Calculated properties

| formula | symmetry | system | theory | remark | result |
|---|---|---|---|---|---|
| TiSnS2Se2 | C2/m | - | PBE | - | electronic density of states near the Fermi level (within about 0.2 eV) 0.282 states/eV per atom |
| O5 Ta2 | Cmmm, No. 65 | (010) surface, 19.7 Å thin film | PBE | - | average nearest-neighbor distance 1.947 Å; geometric slab thickness excluding atomic radii 17.68 Å; minimum nearest-neighbour distance 1.894 Å |
| Cl2 I1 Li3 | I4/mmm, No. 139 | - | PBEsol | - | cell volume per atom 19.9 Å^3/atom |
| Mo1 Se4 W1 | C2/m, No. 12 | 2D slab, thickness 1 layer | r2SCAN | - | electron affinity χ 3.74 eV |
| Al1 Cu1 In1 | Fmmm, No. 69 | (110) surface, 6.6 Å thin film | PBE | doubtful: it includes the strain energy of another functional's geometry | γ_surf 0.87 J/m2 |
| orthorhombic SrH2 | - | (001) surface, 18.0 Å thin film | optB88-vdW | - | electron affinity χ 1.46 eV |
| Co2 Si2 Zr1 | I4/mmm, No. 139 | (100) surface, 5.6 Å thin film | PET-OMat-S (machine-learned potential) | - | γ_surf 2.42 J/m2 |
| Ge1 N4 Si1 Sn1 | P2_1/m, No. 11 | - | LDA | - | lattice constant a 8.089 Å; length of lattice vector b 3.101 Å; cell parameter along the c axis 8.202 Å; volumetric mass density 5.108 g/cm³; average nearest-neighbor distance 1.798 Å; β (conventional cell) 119.5 deg |
| tetragonal SrC2 | - | (110) surface, 14.6 Å thin film | PBEsol | - | ionization potential (IP) 4.63 eV |
| Ga2 S1 Se1 | P3m1, No. 156 | 2D slab, 3-layer slab | PBE+D3(BJ) | doubtful | ionization potential (IP) 5.62 eV |
| Bi2 Se1 Te2 | R-3m, No. 166 | 2D slab, thickness 1 layer | HSE06@PBE | - | ionization potential (IP) 5.66 eV |
| Ti1 W1 | Cmmm, No. 65 | (010) surface, 6.8 Å thin film | PET-MAD-S 1.6 (machine-learned potential) | - | γ_surf 2.72 J/m2 |